Calculated properties

Compound & Symmetry & Functional & Remark & Magnetic moment [μB/atom] \\
\hline
rhombohedral potassium niobate & No. 160 & HSEsol & - & 0.0 \\
Mg6V2O9 & P-31m & DFT-HSE06 & the magnetic order is undecided & 0.0 \\
WSi3 & Cmcm & DFT-r2SCAN & - & 0.0 \\
tetragonal KTa$_5$Ru$_4$Se$_2$ & No. 123 & r2SCAN+rVV10 & the magnetic order is undecided & 0.0 \\